Simulation summary

Q: What does a learned potential, on slabs that it relaxed and DFT didn't give for Hf (space group P-62m)?
A: The mean surface energy γ of the equilibrium morphology (slabs relaxed by ML force field, not by DFT) is 1.84 J m⁻², the Wulff area fraction of the main facet family from slabs relaxed with a machine-learning potential but not with DFT is 40 %, the flatness of the equilibrium crystal shape from slabs relaxed with a machine-learning potential rather than DFT is 1.22, the elongation of the Wulff polyhedron based on surface slabs relaxed by a machine-learned force field instead of DFT is 1 and the sphericity Ψ of the Wulff construction from slabs optimized with a machine-learned interatomic potential and not with DFT is 0.95.

Task: estimate the a learned potential, on slabs that it relaxed and DFT didn't result for SrCaY2Co2Ru2Si4 (space group P4mm).
Answer: mean surface energy γ of the equilibrium morphology (slabs relaxed by ML force field, not by DFT) 0.89 J m⁻², Wulff area fraction of the main facet family from slabs relaxed with a machine-learning potential but not with DFT 63 %, flatness of the equilibrium crystal shape from slabs relaxed with a machine-learning potential rather than DFT 3.37, elongation of the Wulff polyhedron based on surface slabs relaxed by a machine-learned force field instead of DFT 1 and sphericity Ψ of the Wulff construction from slabs optimized with a machine-learned interatomic potential and not with DFT 0.72

Q: What does a learned potential, on slabs that it relaxed and DFT didn't give for Sr2Ta2O7 (space group Cmc21)?
A: The mean surface energy γ of the equilibrium morphology (slabs relaxed by ML force field, not by DFT) is 1.03 J m⁻², the Wulff area fraction of the main facet family from slabs relaxed with a machine-learning potential but not with DFT is 43 %, the flatness of the equilibrium crystal shape from slabs relaxed with a machine-learning potential rather than DFT is 1.9, the elongation of the Wulff polyhedron based on surface slabs relaxed by a machine-learned force field instead of DFT is 1.18 and the sphericity Ψ of the Wulff construction from slabs optimized with a machine-learned interatomic potential and not with DFT is 0.84.

Task: estimate the a learned potential, on slabs that it relaxed and DFT didn't result for CrMo7S14 (space group R3).
Answer: mean surface energy γ of the equilibrium morphology (slabs relaxed by ML force field, not by DFT) 0.72 J m⁻², Wulff area fraction of the main facet family from slabs relaxed with a machine-learning potential but not with DFT 54 %, flatness of the equilibrium crystal shape from slabs relaxed with a machine-learning potential rather than DFT 3.36, elongation of the Wulff polyhedron based on surface slabs relaxed by a machine-learned force field instead of DFT 1 and sphericity Ψ of the Wulff construction from slabs optimized with a machine-learned interatomic potential and not with DFT 0.75